According to DFT (r2SCAN), a single chromium impurity atom in CrGe24Ta11 (space group C222, #21) has a dissolution energy of the dopant of 0.64 eV, an enthalpy of solution of the dopant at saturation of 0.66 eV, a volume change per dopant atom of -2.2 Å³ and a vacancy–solute binding energy Eb of 0.25 eV.
According to DFT (LDA), a single niobium impurity atom in Ge16Hf15Nb (space group Cm, #8) has a dissolution energy of the dopant of -0.41 eV, an enthalpy of solution of the dopant at saturation of 0.79 eV, a volume change per dopant atom of -2.7 Å³ and a vacancy–solute binding energy Eb of 0.25 eV.
At the DFT-PBEsol level, a dilute Er solute in ErMo15C8 (space group P1) shows a dissolution energy of the dopant of 0.16 eV, an enthalpy of solution of the dopant at saturation of 1.00 eV and a volume change per dopant atom of 7.2 Å³.
At the DFT (r2SCAN) level, a dilute Os solute in W16Mo15Os (space group Immm) (remark: with the Os on W) shows a dissolution energy of the dopant of 0.57 eV, an enthalpy of solution of the dopant at saturation of 0.64 eV, a volume change per dopant atom of -1.7 Å³ and a vacancy–solute binding energy Eb of 0.47 eV.
At the DFT (LDA) level, a single ruthenium impurity atom in Mo15RuW16 (space group Immm, #71) shows a dissolution energy of the dopant of 0.72 eV, an enthalpy of solution of the dopant at saturation of 0.81 eV, a volume change per dopant atom of -1.6 Å³ and a vacancy–solute binding energy Eb of 0.38 eV.
According to DFT (r2SCAN), a single technetium impurity atom in Ge24Ta11Tc (space group C222, #21) has a dissolution energy of the dopant of 0.08 eV, an enthalpy of solution of the dopant at saturation of 0.68 eV, a volume change per dopant atom of -4.0 Å³ and a vacancy–solute binding energy Eb of 0.31 eV.
At the DFT (r2SCAN) level, a single platinum impurity atom in Ge16Hf15Pt (space group Cm, #8) (remark: with the Pt on Ge) shows a dissolution energy of the dopant of -0.94 eV, an enthalpy of solution of the dopant at saturation of 0.89 eV, a volume change per dopant atom of 3.7 Å³ and a vacancy–solute binding energy Eb of 0.20 eV.
According to DFT (r2SCAN), a single lanthanum impurity atom in LaZr35 (space group P-6m2, #187) has a dissolution energy of the dopant of 0.77 eV, an enthalpy of solution of the dopant at saturation of 0.77 eV, a volume change per dopant atom of 8.5 Å³ and a vacancy–solute binding energy Eb of 0.69 eV.
According to DFT (r2SCAN), a single platinum impurity atom in PtSi11Y16 (space group P-4, #81) has a dissolution energy of the dopant of -1.50 eV, an enthalpy of solution of the dopant at saturation of 0.77 eV and a volume change per dopant atom of -1.3 Å³.
According to DFT (r2SCAN), a single plutonium impurity atom in B16PuY7 (space group P6/mmm, #191) has a dissolution energy of the dopant of 0.71 eV, an enthalpy of solution of the dopant at saturation of 0.71 eV, a volume change per dopant atom of 0.6 Å³ and a vacancy–solute binding energy Eb of 0.13 eV.
At the DFT (r2SCAN) level, a single lead impurity atom in Al7Cu24Pb (space group Fm-3m, #225) shows a dissolution energy of the dopant of 1.66 eV, an enthalpy of solution of the dopant at saturation of 1.66 eV, a volume change per dopant atom of 11.9 Å³ and a vacancy–solute binding energy Eb of 0.45 eV.
According to DFT (r2SCAN), a single iridium impurity atom in IrMg35 (space group P-6m2, #187) has a dissolution energy of the dopant of -0.77 eV, an enthalpy of solution of the dopant at saturation of 0.89 eV and a volume change per dopant atom of -29.8 Å³.